The H interstitial (H$_{\mathrm{i}}$) in Rb$_{2}$Ag$_{4}$S$_{3}$ (C2/m) was studied in r²SCAN with HSE06 band edges, where its (+/-) level relative to the valence band maximum equals 0.78 eV and its (+/-) level's depth below the conduction band minimum equals 0.15 eV. Cr on the Mg site (CrMg) in trirutile-type MgTa$_{2}$O$_{6}$ was studied in r²SCAN with HSE06 band edges, where its (+/0) level relative to the valence band maximum equals 3.95 eV and its (+/0) level's depth below the conduction band minimum equals 0.45 eV. Interstitial Mg in MgNH (P6/m) was studied in r²SCAN with HSE06 band edges, where its (2+/+) level relative to the valence band maximum equals 2.03 eV, its (2+/+) level's depth below the conduction band minimum equals 1.48 eV, its (+/0) level relative to the valence band maximum equals 2.44 eV and its (+/0) level's depth below the conduction band minimum equals 1.07 eV. Within r²SCAN with HSE06 band edges, a K self-interstitial (K$_{\mathrm{i}}$) in KSi$_{2}$P$_{3}$ (C2/c) is found to have a (+/0) level relative to the valence band maximum of 1.64 eV and a (+/0) level's depth below the conduction band minimum of 0.04 eV. Within r²SCAN+rVV10 with HSE06 band edges, In on the Hg site (InHg) in cinnabar-type HgTe (remark: further charges may be stable) is found to have a (+/-) level relative to the valence band maximum of 0.93 eV and a (+/-) level's depth below the conduction band minimum of 0.03 eV. Within DD-RSH-CAM, Ba on the Zn site (BaZn) in BaZn$_{2}$(PO$_{4}$)$_{2}$ (P2$_{1}$/c) (site 4e at 0.43 0.07 0.71) is found to have a (+/0) level relative to the valence band maximum of 2.27 eV and a (+/0) level's depth below the conduction band minimum of 6.63 eV. A vacancy on the O sublattice (VO) in TeOF$_{2}$ (P2$_{1}$) (site 2a at 0.2 0.54 0.94) was studied in HSE06, where its (2+/0) level relative to the valence band maximum equals 3.08 eV and its (2+/0) level's depth below the conduction band minimum equals 2.61 eV. Si on Hf's site in monoclinic HfO2 (P21/c) was studied in PBE0 (remark: some electrons of Si_Hf(-2) may be the host's own), where its (-/2-) level relative to the valence band maximum equals 5.39 eV. Within HSE06, a vacancy on the N sublattice (VN) in AlN (P4$_{2}$/mnm) is found to have a (3+/2+) level relative to the valence band maximum of 0.51 eV, a (3+/2+) level's depth below the conduction band minimum of 4.69 eV, a (2+/+) level relative to the valence band maximum of 0.76 eV, a (2+/+) level's depth below the conduction band minimum of 4.45 eV, a (+/0) level relative to the valence band maximum of 4.07 eV and a (+/0) level's depth below the conduction band minimum of 1.13 eV. Within HSE06, a vacancy on the Pb sublattice (VPb) in Pb$_{4}$O(BO$_{3}$)(PO$_{4}$) (P2$_{1}$/c) (site 4e at 0.27 0.51 0.77) is found to have a (2-/3-) level relative to the valence band maximum of 3.77 eV and a (2-/3-) level's depth below the conduction band minimum of 0.14 eV. Within r2SCAN, the complex formed by S on the O site and Si on the Ga site (SO–SiGa) in monoclinic Ga$_{2}$O$_{3}$ is found to have a (3+/+) level relative to the valence band maximum of 0.27 eV. A vacancy on the S sublattice (VS) in BiInS$_{3}$ (Pnma) (site 4c at 0.5 0.25 0.12) was studied in HSE06 (remark: further charges may be stable), where its (2+/0) level relative to the valence band maximum equals 1.90 eV and its (2+/0) level's depth below the conduction band minimum equals 0.27 eV. Li on Hg's site in Mg3HgS4 (P-43m) was studied in r²SCAN with HSE06 band edges, where its (0/-) level relative to the valence band maximum equals 0.87 eV and its (0/-) level's depth below the conduction band minimum equals 2.10 eV. Within r²SCAN+rVV10 with HSE06 band edges, a vacancy on the Zn sublattice (VZn) in Zn$_{3}$BeTe$_{4}$ (I$\bar{4}$2m) (site 2a at 0 0 0) is found to have a (0/-) level relative to the valence band maximum of 0.18 eV, a (0/-) level's depth below the conduction band minimum of 2.60 eV, a (-/2-) level relative to the valence band maximum of 0.51 eV and a (-/2-) level's depth below the conduction band minimum of 2.27 eV. Within HSE06, N on the O site (NO) in SrGa$_{2}$O$_{4}$ (P2$_{1}$/c) (site 4e at 0.45 0.14 0.47) is found to have a (0/-) level relative to the valence band maximum of 3.03 eV and a (0/-) level's depth below the conduction band minimum of 1.54 eV. Within r2SCAN, C on the O site (CO) in monoclinic ZrO$_{2}$ (P2$_{1}$/c) (remark: the host may rearrange around C_O(+4)) is found to have a (4+/3+) level relative to the valence band maximum of 1.79 eV. Within HSE06, La on the Ca site (LaCa) in Ca$_{4}$TiN$_{4}$ (P$\bar{1}$) (site 2i at 0.26 0.77 0.52) is found to have a (+/0) level relative to the valence band maximum of 2.29 eV and a (+/0) level's depth below the conduction band minimum of 0.19 eV. Within DD-RSH-CAM, N on the Cl site (NCl) in Sr$_{2}$(CN$_{2}$)Cl$_{2}$ (C2/m) is found to have a (2+/+) level relative to the valence band maximum of 0.98 eV, a (2+/+) level's depth below the conduction band minimum of 6.14 eV, a (+/0) level relative to the valence band maximum of 2.03 eV, a (+/0) level's depth below the conduction band minimum of 5.09 eV, a (0/-) level relative to the valence band maximum of 4.19 eV and a (0/-) level's depth below the conduction band minimum of 2.93 eV. Co on Mg's site in Mg3WN4 (Pmn21) (site 4b at 0.25 0.33 0.5) was studied in r²SCAN with HSE06 band edges, where its (2+/+) level relative to the valence band maximum equals 0.39 eV, its (2+/+) level's depth below the conduction band minimum equals 4.44 eV, its (+/0) level relative to the valence band maximum equals 1.43 eV, its (+/0) level's depth below the conduction band minimum equals 3.40 eV, its (0/-) level relative to the valence band maximum equals 3.67 eV and its (0/-) level's depth below the conduction band minimum equals 1.16 eV. Within DD-RSH-CAM, F on the S site (FS) in sodalite-type Mg$_{4}$P$_{6}$N$_{12}$S is found to have a (+/0) level relative to the valence band maximum of 4.68 eV, a (+/0) level's depth below the conduction band minimum of 2.88 eV, a (0/-) level relative to the valence band maximum of 5.21 eV, a (0/-) level's depth below the conduction band minimum of 2.35 eV, a (-/2-) level relative to the valence band maximum of 7.11 eV and a (-/2-) level's depth below the conduction band minimum of 0.45 eV. Interstitial Lu in Lu6WO12 (R-3) was studied in HSE06 (remark: further charges may be stable), where its (3+/2+) level relative to the valence band maximum equals 2.78 eV, its (3+/2+) level's depth below the conduction band minimum equals 1.54 eV, its (2+/+) level relative to the valence band maximum equals 3.61 eV and its (2+/+) level's depth below the conduction band minimum equals 0.71 eV. Within r²SCAN with HSE06 band edges, Cl on the S site (ClS) in AgAlP$_{2}$S$_{6}$ (Fdd2) (site 16b at 0.03 0.27 0.66) is found to have a (+/-) level relative to the valence band maximum of 1.52 eV and a (+/-) level's depth below the conduction band minimum of 1.64 eV. Within HSE06, Si on Al's site in In3AlSb4 (P-43m) is found to have a (+/0) level relative to the valence band maximum of 0.84 eV and a (+/0) level's depth below the conduction band minimum of 0.00 eV. Within r²SCAN with HSE06 band edges, a vacancy on the Ag sublattice (VAg) in fischesserite Ag$_{3}$AuSe$_{2}$ is found to have a (0/-) level relative to the valence band maximum of 0.04 eV and a (0/-) level's depth below the conduction band minimum of 0.85 eV.